Computed values

HSE12s run on BaIrGe2 (R-3m) finished: density of states within about 0.2 eV of the Fermi level = 0.554 states/eV per atom, mean Fermi velocity = 4.822 10⁵ m/s
optB88-vdW run on GaPdYLa (#38) finished: density of states within about 0.2 eV of the Fermi level = 0.865 states/eV per atom, mean Fermi velocity = 2.756 10⁵ m/s
DFT-PBEsol run on IrCrTa2 (#123), -1.2% biaxial strain in the (001) plane finished: density of states within about 0.2 eV of the Fermi level = 0.660 states/eV per atom, mean Fermi velocity = 3.792 10⁵ m/s, energy relative to the unstrained cell = 2.452 meV/atom, mean in-plane stress, positive in tension = -2.284 GPa
DFT (r2SCAN) run on W2P (#140) finished: density of states within about 0.2 eV of the Fermi level = 0.600 states/eV per atom